[HSE06, with a core hole] foordite (tin niobate): range of the O 1s binding energies over the sites in HSE06 = 0.11 eV
[HSE06, with a core hole] Ce3O14Th4 (C2/m): range of the O 1s binding energies over the sites in HSE06 = 0.05 eV